Formula & Case & Functional & Remark & E$_t$ − E$_v$ (+1/0), a-Al$_2$O$_3$ [eV] \\
\hline
interstitial H near the interface of amorphous Al2O3 on amorphous SiO2 & 3.6 Å into the amorphous SiO2 from interface 1, bonded to 1 O at charge +1, bonded to 1 Si at charge -1 & r²SCAN & one site in one model; one charge is only metastable; its depth differs with its charge; the same calculation in HSE06 missed its lab check & 4.45 \\